Calculated properties

Compound	Space group	System	Method	Remark	Surface energy [J/m^2]
tetragonal IrPtAl2 (110)	P4/mmm	6.1 Å thick layer	GGA-PBE	-	1.88
wurtzite InN (10-10)	-	6.2 Å thick layer	PW91	doubtful: it includes the strain energy of another functional's geometry	1.16